Formula  Case  Theory  Remark  Result
clean Si(100)-p(2×2) (buckled dimers) + 13.5 F/nm²  one impact of a neutral 35 eV Ar atom, incident along the normal, aimed at a point 0.1 Å from the highest Si atom, on a line that passes 1.30 Å from F 0.8 Å above the top and 1.50 Å from F 0.6 Å above the top, slab at 0 K  r2SCAN molecular dynamics  one trajectory, not a mean  final kinetic energy E_k of the atoms left behind after a 421 fs simulation 8.24 eV; increase in potential energy at the end of the 421 fs run 12.68 eV; E_diss (damping into the surrounding solid, end of the 421 fs run) 12.10 eV
Hf0.25Zr0.75O2:Ca (Pca2₁, 6.25% cation-site substitution, 3.12% of O sites vacant for charge balance)  stress-free, one quasi-random Zr23Hf7Ca2O62 cell, single domain, axis 1 the long one and 3 along the polarization as counted from fluorite  r2SCAN+rVV10  not checked against measurements  piezoelectric coefficient d33 -2.0 pm/V; piezoelectric coefficient d31 -0.4 pm/V; piezoelectric coefficient d32 -3.8 pm/V; piezoelectric coefficient d15 -2.0 pm/V; piezoelectric coefficient d24 7.5 pm/V; d33,f (clamped film, along c) -3.45 pm/V